Computed values

Calculations on the gas-phase ion-pair dissociation e⁻ + FeOCl$_2$ → FeCl$_2$⁺ + O⁻ + e⁻ with PBE0-D3(BJ)//ωB97X-D3(BJ) (remark: not checked against measurements) yield an E$_{th}$ (thermochemical, 0 K) of 10.81 eV.

With PBE0-D3(BJ)//ωB97X-D3(BJ), we obtain for the gas-phase dissociative ionization e⁻ + GeHCl2 → GeCl2 + H⁺ + 2 e⁻ (remark: not checked against measurements) an E$_{th}$ (thermochemical, 0 K) of 14.93 eV.

With ωB97M-V//ωB97X-D3(BJ), we obtain for the gas-phase dissociative ionization e⁻ + Ru(C2Me2)(CO)3 → Ru(CO)3⁺ + MeC≡CMe + 2 e⁻ (C2Me2: 2-butyne) (remark: not checked against measurements; far from the other functionals) an E$_{th}$ (thermochemical, 0 K) of 8.99 eV.

Calculations on the gas-phase dissociative ionization e⁻ + Zr(NH2)2(NMe2) → Zr(NH2)(NMe2) + NH2⁺ + 2 e⁻ with B2GP-PLYP-D3(BJ)//ωB97X-D3(BJ) (remark: not checked against measurements; a ground state's spin is unsure) yield an E$_{th}$ (thermochemical, 0 K) of 15.63 eV.